[PBE] cubic MgHg in Pm-3m, (111) surface: surface energy γ = 0.60 J m⁻²